First-principles data

Task: estimate the PBEsol+SOC result for Pt₄Co in R3̄m (parallel spin configuration).
Answer: largest spin moment on one atom 1.901 μB and largest orbital moment on one atom, in size 0.053 μB